Calculated properties

Crystal  Space group  System  Method  E_f [eV]
CoNi2CuAl4  P4mm  neutral Co-on-Ni antisite (site 1 of 2), 32-atom cell, from the pure elements  GGA-PBEsol  0.16